NdZnSbO (P4/nmm) by HSE06 hybrid DFT (remark: 4f levels left out) => calculated minimum direct band gap 0.82 eV
NdMnO3 (Pnma, #62) by HSE06 hybrid DFT (remark: 4f levels left out) => calculated minimum direct band gap 3.12 eV